crystal	space group	system	theory	remark	result
MgZr₆Sn	P-6m2	-	DFT-r2SCAN	-	a 6.329 Å; lattice parameter c 5.168 Å
B2 IrAl	-	As incorporated on the Ir sublattice (As_Ir), 1/16 substitution	PET-OMat-S (machine-learned potential)	-	substitution energy E_sub 3.60 eV
CaPtPdAl2	P4/nmm	neutral Ca interstitial, 30-atom cell	HSEsol	-	average DOS within approximately ±0.4 eV of the Fermi level 0.359 states/eV per atom
IrSn	P-3m1	Be incorporated on the Sn sublattice (Be_Sn), 1/18 substitution	DFT-PBEsol	-	average DOS within approximately ±0.4 eV of the Fermi level 0.422 states/eV per atom
BaSrMn₂F₁₂	R-3m	-	SOGGA11	-	average electron effective mass 6.26 m_e
Li₃Al₂GaS₆	Cm	-	DFT-r2SCAN	-	K_0 64 GPa
Li₂SrAsH	Cmcm	-	PET-OMat-S (machine-learned potential)	without LO-TO splitting	ω_max(Γ) 1048 cm^-1
(0 1 0) TlHClBr surface	Cm	t_film = 15.0 Å	DFT (LDA)	doubtful: it includes the strain energy of another functional's geometry	surface energy 0.11 J/m²
ZrTi4S10	P-3m1	As substituting for S (site 3 of 5), 1 in 30	r2SCAN+rVV10	-	calculated highest occupied to lowest unoccupied eigenvalue gap 0.000 eV
Pb3O4	Pbam	Pt substituting for Pb (site 2 of 2), 1 in 12	r2SCAN+rVV10	-	substitution energy E_sub 2.74 eV
Al₂PSb	Fdd2	-	rSCAN	-	reciprocal of the direction-averaged inverse hole effective mass 0.332 m_e
Y₃Sc₅N₈	Cm	As incorporated on the N sublattice (As_N) (site 4 of 8), 1/16 substitution	DFT-HSE06	-	calculated widest band gap in the vicinity of the Fermi level 0.595 eV; calculated highest occupied to lowest unoccupied eigenvalue gap 0.595 eV